First-principles data

DFT-r2SCAN run on monoclinic HfO₂, complex of an In dopant on a Hf site and a C dopant on an O site (remark: the host may rearrange around C_O–In_Hf(+2)) finished: charge-state transition level (+2/+3) referenced to the VBM = 1.83 eV, charge-state transition level (0/+2) referenced to the VBM = 2.31 eV
DFT-HSE06 run on BaMo4O8(PO4)2 (I-42m), O vacancy, site 8i at 0.13 0.13 0.59 finished: charge-state transition level (+1/+2) referenced to the VBM = 0.35 eV, charge-state transition level (+1/+2) under the CBM = 2.87 eV, charge-state transition level (0/+1) referenced to the VBM = 1.15 eV, charge-state transition level (0/+1) under the CBM = 2.06 eV, charge-state transition level (-1/0) referenced to the VBM = 2.63 eV, charge-state transition level (-1/0) under the CBM = 0.58 eV